Calculated properties

| formula | space group | system | theory | remark | result |
|---|---|---|---|---|---|
| GaN | P6_3mc | ordered alloy with cadmium at a site fraction x = 1/8 on the gallium sublattice, wurtzite, charge-neutral Ga7CdN8 supercell, space group P3m1, (10-10)[-12-10] shear, other stress components relaxed | HSE06 on r2SCAN geometries | not checked against measurements; earlier instabilities weren't tested | ideal shear strength τ_max (estimated at the strain where the r2SCAN stress peaks) 16.1 GPa |
| TiN | Fm-3m | in shear on (111) along [-1-12], other stresses relaxed | RPBE | the same calculation in r2SCAN missed its lab check; in r2SCAN an instability sets in before the peak | ideal shear strength (ISS) taken as the first peak in true stress 26.0 GPa |
| SiC | P63mc | 4H polytype, in shear on (11-20) along [0001], other stresses relaxed | HSE06 on r2SCAN geometries | the same calculation in r2SCAN missed its lab check; in r2SCAN an instability sets in before the peak | ideal shear strength τ_max (estimated at the strain where the r2SCAN stress peaks) 47.4 GPa |
| Ru | P6_3/mmc | (10-10)[0001] shear loading, all other σij = 0 | RPBE | the same calculation in r2SCAN missed its lab check | ideal shear strength (ISS) taken as the first peak in true stress 16.9 GPa |
| AlN | P6_3mc | wurtzite phase, under pure shear stress on the (11-22) plane in the [-1-123] direction | RPBE | the same calculation in r2SCAN missed its lab check | ideal shear strength (ISS) taken as the first peak in true stress 19.7 GPa |
| WC | P-6m2 | WC-type structure, in shear on (10-10) along [-12-10], other stresses relaxed | DFT-PBEsol | the same calculation in r2SCAN missed its lab check | ideal shear strength (ISS) taken as the first peak in true stress 42.6 GPa |
| Si | Fd-3m | (110)[001] shear loading, all other σij = 0 | RPBE | the same calculation in r2SCAN missed its lab check | ideal shear strength (ISS) taken as the first peak in true stress 16.4 GPa |
| Ta | Im-3m | (123)[11-1] shear loading, all other σij = 0 | DFT (r2SCAN) | this method missed its lab check; the functionals may not fail in the same way | ideal shear strength (ISS) taken as the first peak in true stress 4.78 GPa; ratio of ideal shear strength to shear modulus 0.085 |
| C | Fd-3m | ordered alloy with nitrogen at a site fraction x = 1/16 on the carbon sublattice, neutral C15N supercell, space group R3m, (111)[11-2] shear, all other stress components relaxed | DFT-PBEsol | not checked against measurements; may be of another magnetic state; the cell distorts with no load, and only one orientation of that was followed; earlier instabilities weren't tested; the crystal gives way abruptly | ideal shear strength (ISS) taken as the first peak in true stress 28.1 GPa; γ_eng at τ_peak 8.3 % |
| GaAs | F-43m | (111)[11-2] shear at a constant hydrostatic pressure of 8 GPa, other stress components relaxed, stress and strain relative to the hydrostatic state | DFT-PBEsol | not checked against measurements | ideal shear strength (ISS) taken as the first peak in true stress 4.15 GPa; γ_eng at τ_peak 21 % |
| CeO2 | Fm-3m | C1 fluorite lattice, fully relaxed shear along [11-2] on the (111) plane | RPBE | the same calculation in r2SCAN missed its lab check; in r2SCAN an instability sets in before the peak | ideal shear strength (ISS) taken as the first peak in true stress 9.96 GPa |
| Pd | Fm-3m | in shear on (111) along [1-10], other stresses relaxed | DFT-PBEsol | the same calculation in r2SCAN missed its lab check | ideal shear strength (ISS) taken as the first peak in true stress 2.84 GPa |
| NbN | Fm-3m | (001)[110] shear loading, all other σij = 0 | DFT-PBEsol | the same calculation in r2SCAN missed its lab check; in r2SCAN the structure is unstable, or nearly so, even before it's strained; another distortion may set in much earlier; earlier instabilities weren't tested | ideal shear strength (ISS) taken as the first peak in true stress 30.0 GPa |
| Rh | Fm-3m | (110)[001] shear loading, all other σij = 0 | DFT (r2SCAN) | this method missed its lab check; run without spin, though a magnetic state lies lower at the highest stress; in r2SCAN an instability sets in before the peak | ideal shear strength (ISS) taken as the first peak in true stress 32.9 GPa; ratio of ideal shear strength to shear modulus 0.166 |
| InP | F-43m | ordered alloy with carbon at a site fraction x = 1/8 on the indium sublattice, neutral In7CP8 supercell, space group F-43m, (111)[11-2] shear, all other stress components relaxed | DFT (r2SCAN) | not checked against measurements; earlier instabilities weren't tested | ideal shear strength (ISS) taken as the first peak in true stress 2.75 GPa; γ_eng at τ_peak 21 % |
| CaF2 | Fm-3m | fluorite-type structure, in shear on (001) along [110], other stresses relaxed | DFT-PBEsol | the same calculation in r2SCAN missed its lab check; in r2SCAN an instability sets in before the peak | ideal shear strength (ISS) taken as the first peak in true stress 5.54 GPa |
| RuAl | Pm-3m | (123)[-1-11] shear loading, all other σij = 0 | DFT-PBEsol | the same calculation in r2SCAN missed its lab check; in r2SCAN an instability sets in before the peak | ideal shear strength (ISS) taken as the first peak in true stress 16.4 GPa |
| CdTe | F-43m | (111)[11-2] shear loading, all other σij = 0 | DFT (r2SCAN) | this method missed its lab check; another distortion may set in much earlier | ideal shear strength (ISS) taken as the first peak in true stress 2.08 GPa; ratio of ideal shear strength to shear modulus 0.198 |
| Al2O3 | R-3c | corundum lattice, sheared along [1-100] on the (11-20) plane, remaining stresses kept at zero | RPBE | the same calculation in r2SCAN missed its lab check; in r2SCAN an instability sets in before the peak | ideal shear strength (ISS) taken as the first peak in true stress 15.7 GPa |
| Ir | Fm-3m | under a constant hydrostatic pressure of 4 GPa, in shear on (111) along [11-2], other stresses relaxed, stress and strain counted from the hydrostatic state | RPBE | not checked against measurements; in r2SCAN an instability sets in before the peak | ideal shear strength (ISS) taken as the first peak in true stress 18.6 GPa; γ_eng at τ_peak 15.1 % |
| WSi2 | I4/mmm | C11b crystal held at P = −2 GPa (hydrostatic tension) and sheared along [1-11] on (110), stress and strain given as increments from the hydrostatic state, all other stress increments relaxed to zero | RPBE | not checked against measurements | ideal shear strength (ISS) taken as the first peak in true stress 25.4 GPa; γ_eng at τ_peak 24.5 % |
| TaN | P-6m2 | WC-type structure, under a constant hydrostatic pressure of 4 GPa, in shear on (0001) along [1-100], other stresses relaxed, stress and strain counted from the hydrostatic state | DFT-PBEsol | not checked against measurements | ideal shear strength (ISS) taken as the first peak in true stress 30.0 GPa; γ_eng at τ_peak 15.5 % |
| Au | Fm-3m | (110)[001] shear loading, all other σij = 0 | DFT-PBEsol | the same calculation in r2SCAN missed its lab check; in r2SCAN an instability sets in before the peak | ideal shear strength (ISS) taken as the first peak in true stress 3.42 GPa |
| W | Im-3m | (112)[-1-11] shear at a constant hydrostatic pressure of 4 GPa, other stress components relaxed, stress and strain relative to the hydrostatic state | DFT-PBEsol | not checked against measurements | ideal shear strength (ISS) taken as the first peak in true stress 18.9 GPa; γ_eng at τ_peak 17.5 % |
| Al | Fm-3m | in shear on (111) along [-1-12], other stresses relaxed | DFT (r2SCAN) | this method missed its lab check; in r2SCAN an instability sets in before the peak | ideal shear strength (ISS) taken as the first peak in true stress 6.98 GPa; ratio of ideal shear strength to shear modulus 0.171 |
| Nb | Im-3m | (123)[11-1] shear loading, all other σij = 0 | DFT-PBEsol | the same calculation in r2SCAN missed its lab check | ideal shear strength (ISS) taken as the first peak in true stress 9.99 GPa |
| Fe | Im-3m | (110)[1-10] shear loading, all other σij = 0 | DFT (r2SCAN) | the same calculation in PBEsol missed its lab check; functionals differ widely for this metal | ideal shear strength (ISS) taken as the first peak in true stress 6.48 GPa |
| SrTiO3 | Pm-3m | cubic perovskite structure, in shear on (001) along [100], other stresses relaxed | HSE06 on r2SCAN geometries | the same calculation in r2SCAN missed its lab check; in r2SCAN the structure is unstable, or nearly so, even before it's strained; earlier instabilities weren't tested | ideal shear strength τ_max (estimated at the strain where the r2SCAN stress peaks) 32.2 GPa |
| HfO2 | P21/c | baddeleyite structure, axes a < b < c, β = 100°, in shear on (110) along [00-1], other stresses relaxed | RPBE | the same calculation in r2SCAN missed its lab check | ideal shear strength (ISS) taken as the first peak in true stress 4.83 GPa |
| MoSi2 | I4/mmm | C11b structure, (110)[1-11] shear, all other stress components relaxed | DFT (r2SCAN) | this method missed its lab check | ideal shear strength (ISS) taken as the first peak in true stress 31.3 GPa; ratio of ideal shear strength to shear modulus 0.160 |
| ZnO | P63mc | wurtzite structure, in shear on (11-22) along [11-2-3], other stresses relaxed | DFT-PBEsol | the same calculation in r2SCAN missed its lab check | ideal shear strength (ISS) taken as the first peak in true stress 5.82 GPa |
| Mo | Im-3m | in shear on (112) along [-1-11], other stresses relaxed | DFT-PBEsol | the same calculation in r2SCAN missed its lab check | ideal shear strength (ISS) taken as the first peak in true stress 16.3 GPa |